Computed values

amorphous In-Ga-Zn-O (In:Ga:Zn = 1:4:1), O atom (bonded to 1 In and 2 Ga; 3.75 Å from the defect) at an O vacancy holding one H (charge -1; as H on metal; the missing O was bonded to 1 In, 1 Ga and 1 Zn; nearest metals Ga at 1.5 Å, In at 1.8 Å, Zn at 2.3 Å, In at 3.4 Å and Ga at 3.6 Å) by HSE06 on r2SCAN geometries (remark: such values missed their lab check; a learned potential made the glass; metals trap two of the electrons, and in HSE06 such forms are almost never as stable as charge +1) -> ¹⁷O quadrupolar coupling constant C_Q 6.13 MHz